Calculations on P substituting for N in TaMoN (space group P4/nmm) (1 in 8) with DFT-PBE yield a substitution energy E_sub of 3.20 eV.